At the r2SCAN molecular dynamics level, the recoil ejection of Cu from the surface of bare Cu(110) (kick 25° from the outward normal at a random open azimuth to the Cu atom, which has 7 Cu-Cu bonds to the surface and is outermost, 0.72 nm² cell at 0 K, one trajectory after a recoil of 6.516 eV) shows an upward displacement of the Cu atom at 130.84 fs of 3.52 Å and an upward displacement of the Cu atom at 167.59 fs of 4.00 Å.